DFT results

According to LAK on r²SCAN geometries, an O atom (bonded to 1 In, 1 Ga and 1 Zn; 2.60 Å from the defect) at an O vacancy with one H 3.7 Å away (charge -1; as H on metal; the missing O was bonded to 1 In, 1 Ga and 2 Zn; the metals nearest to the vacant site are Ga at 1.2 Å, Ga at 1.7 Å, Ga at 2.8 Å, Zn at 3.0 Å and In at 3.3 Å) in a-InGaZnO$_{4}$ model prepared by cooling at 3 K/ps (remark: such values missed their lab check; a learned potential made the glass; it may ionize in a larger cell; metals trap two of the electrons, and in HSE06 such forms are almost never as stable as charge +1; the sign means little, as η is near 1) has an electric quadrupole coupling constant C_Q of the O-17 nucleus of -4.23 MHz.
According to HSE06, a chlorine-for-carbon substitution neighboring a titanium-for-silicon substitution in 4H-SiC [P6$_{3}$mc] (4H polytype, charge -1, spin 1, on the quasi-cubic site of C and the quasi-cubic site of Si, about Cs symmetry, nucleus: Si with 4 C at 1.82 to 1.94 Å, 2.69 Å from the atom with the most spin, mean of 2 alike) (remark: the isotropic part lacks core polarization) has an eigenvalue of A(²⁹Si) closest to zero of -7.69 MHz, a median-magnitude eigenvalue of A(²⁹Si) of -8.01 MHz and a largest-magnitude principal component of A(²⁹Si) of -9.10 MHz.
At the ωB97M-V/SMD//B3LYP-D4 with 12 explicit outer waters level, the aqueous equilibrium [Cu(NO3)2(H2O)2]⁻ + NO3⁻ ⇌ [Cu(NO3)3(H2O)]²⁻ + H2O (ligand, in any protonation state: nitrate) (remark: this method missed its lab check; the method's mean absolute error on like measurements is 2.5 log units) shows a log stability constant (log₁₀ K) at 25 °C of -0.8 and a Δ$_{r}$G° at 25 °C of 4.7 kJ/mol.
At the r²SCAN on HSE06 geometries level, a gallium-for-aluminum substitution neighboring interstitial nitrogen in Al1 N1 (charge +2, spin 1/2, about C1 symmetry, nucleus: N with 1 N at 1.18 Å and 1 Al at 1.94 Å, part of the defect and with the most spin) shows a C$_{Q}$(¹⁴N) of 4.81 MHz and a N↑ − N↓ in the atom's Voronoi cell of 0.559 electrons.
According to HSE06, an aluminum-for-boron substitution neighboring boron on the nitrogen site in hexagonal BN (at the measured lattice, charge +3, spin 1/2, about Cs symmetry, nucleus: Al with 3 N at 1.98 to 1.99 Å and 1 B at 2.13 Å, part of the defect, 2.13 Å from the atom with the most spin) (remark: the isotropic part lacks core polarization) has an aluminum-27 A-tensor principal value closest to zero of 174 MHz, a principal ²⁷Al hyperfine coupling of second-largest magnitude of 175 MHz and an aluminum-27 A-tensor principal value with the largest magnitude of 192 MHz.
According to TASK on r²SCAN geometries, GaAlAs$_{2}$ (P-4m2) doped with carbon to 6.8×10²⁰ cm⁻³ (6.25% of the gallium sites) (ordered-alloy model without spin-orbit coupling, periodic arrangement of neutral dopant atoms, undoped bulk r2SCAN cell dimensions) (remark: not checked against measurements) has a calculated minority-spin in-gap impurity band centroid above the valence band edge of 1.54 eV, a calculated offset from the valence band maximum to the lower edge of the minority-spin in-gap dopant band of 1.04 eV, a calculated energy from the top of the valence band to the top of the minority-spin impurity band within the bandgap of 1.68 eV, a band filling of the minority-spin impurity states in the gap of 12 %, a proportion of the impurity-induced minority-spin gap states residing on carbon of 21 % and an in-gap IB weight on the NN atoms of C (minority spin, ↓) of 37 %.
According to r²SCAN-D4/SMD//B3LYP-D4, the reaction SiF$_{3}$-OSn(OH)$_{3}$ + HF (aqueous Si–O cleavage, Sn silicate cluster model) (associative pathway, 3 additional explicit waters, etchant concentration 1 mol/L) (remark: this method missed its lab check; includes the metal's uptake of water; the metal may hold too few waters; forms with a further bridge, which can be much lower, were left out) has a ΔG(INT3, adduct) vs. separated reactants at 25 °C of -61.4 kJ/mol, a relative Gibbs free energy of transition state 4 at 25 °C (Si–O bond cleavage and H transfer, separated reactants = 0) of -33.4 kJ/mol and a Gibbs energy ΔG of the post-reactive complex relative to the reactants at infinite separation (25 °C) of -54.6 kJ/mol.
At the DD-r²SCAN level, substitutional bismuth neighboring substitutional antimony in Si (net spin moment: 1 μB for charge +1, 0 μB for charge 0) (remark: it has rearranged away from the named sites; the pair isn't bound at some charges; one vibration describes it poorly; such values missed their lab check) shows a HR factor, q = +1, starting at the q = 0 geometry of 50, an effective mode energy in charge state +1, one-dimensional +1/0 configuration coordinate of 8 meV, an effective mode energy in charge state 0, one-dimensional +1/0 configuration coordinate of 8 meV and a PL FWHM (0 K, hole capture, initial charge 0) of 0.11 eV.
According to ωB97X-D3(BJ), the precursor complex in the gas-phase ligand metathesis of MoH$_{3}$Cl with SiH$_{4}$ giving MoH$_{4}$ and SiH$_{3}$Cl (multiplicity = 3) has an entropy difference ΔS vs. free reactants (298 K, 1 bar) of -126.2 J/(mol K), an additional inter-reactant Mo–Si bond distance of 2.70 Å, a Mayer bond order of the additional Mo–Si bond between the two reactants of 0.49, a total Hirshfeld charge of the reactant 1 fragment of -0.06 e and a N$_{α}$ − N$_{β}$ on the first reactant fragment of 1.86.
At the HSE06 on r²SCAN geometries level, an O atom (bonded to 2 Ga and 1 Zn; to 2 Ga and 2 Zn without the defect; 3.29 Å from the defect) at an O vacancy (charge 0; the missing O was bonded to 1 In and 3 Zn; nearest metals Zn at 1.5 Å, In at 1.9 Å, Zn at 2.3 Å, Zn at 2.5 Å and Zn at 3.7 Å) in amorphous mixed oxide of indium, gallium and zinc in the atomic proportions 2:1:2 (remark: such values missed their lab check; a learned potential made the glass) shows an electric quadrupole coupling constant C_Q of the O-17 nucleus of 4.50 MHz.
At the TASK level, tin on the zinc site near the interface of a-Al$_{2}$O$_{3}$ on a-InGaZn$_{4}$O$_{7}$ (distance to interface 2 = 2.7 Å, in a-InGaZn$_{4}$O$_{7}$, O coordination number 4) (remark: one site in one model; shallow levels aren't counted) shows a stable charge state at the VBM of amorphous InGaZn$_{4}$O$_{7}$ of 2 e and a thermodynamically stable charge state for E$_{F}$ at the a-InGaZn$_{4}$O$_{7}$ CBM of 0.00 e.
According to RPBE//r²SCAN+rVV10, the reaction 1/2 F2(g) → F(surface) on F-covered Ru(10$\bar{1}$0) at a coverage of 26.2 F atoms/nm², starting from the clean surface (lateral cell area of 0.92 nm²) (remark: r2SCAN+rVV10 missed its lab check; a rebuilt layer, which a real surface needn't reach; its electronic state is in doubt; r2SCAN+rVV10's magnetism here may be an artefact) has a coverage-averaged reaction energy, 0 → this coverage of -2.13 eV and a mean ΔE$_{rxn}$ from 17.4 nm⁻² up to this coverage of -1.55 eV.
At the r2SCAN level, Y-doped polar orthorhombic Hf$_{0.25}$Zr$_{0.75}$O$_{2}$ (Pca2₁) with Y on 12.5% of cation sites and charge-compensating vacancies on 3.12% of O sites (cell relaxed to zero stress, single Zr$_{21}$Hf$_{7}$Y$_{4}$O$_{62}$ SQS, all units switched together via the tetragonal structure) (remark: the same calculation in r2SCAN+rVV10 missed its lab check; a more distorted form of the stress-free polar phase is lower; real films switch at far lower fields) shows a theoretical intrinsic coercivity from the steepest slope of the polarization-reversal path, forward of 7.9 MV/cm and an intrinsic coercive field from the maximum slope of the switching path, backward of 7.8 MV/cm.
According to PBEsol, Cu substituting for Ru at the Σ7 (321)[-111] symmetric tilt grain boundary in CsCl-type RuAl (1.0 solute atoms per nm²) (remark: not checked against measurements) has a lowest segregation energy relative to the same kind of site in bulk RuAl (negative if bound) of -0.62 eV.
According to r²SCAN + T-matrix and Boltzmann transport, a chromium-for-gallium substitution in corundum-type Ga$_{2}$O$_{3}$ (charge state 0, 3 unpaired spins, defect concentration 1e20 cm⁻³, isotropic average) (remark: this method missed its lab check; leaves out scattering by the defect's spin or reorientation) has a 200 K lattice thermal conductivity of 27.3 W/m·K, a 400 K lattice thermal conductivity of 11.5 W/m·K and a 600 K lattice thermal conductivity of 7.46 W/m·K.
According to r²SCAN+rVV10, the band of the antisymmetric Hf-O stretch of O bonded to three Hf (mixed with the bend of OH bonded to three Hf; antisymmetric Hf-O stretch of OH bonded to two Hf; the 2nd highest in wavenumber of 3 such; one mode per cell) at the reacting site after the step O-H* + HfCl4 → O-HfCl3* + HCl on HfO$_{2}$(001) (monoclinic, hydroxylated, 7.6 bridging OH/nm²) (lateral cell size 1.1 nm²) (remark: the product may have lower forms; less sure, as it couples to atoms that were held) has a participation of the named motion in the band of 29 %.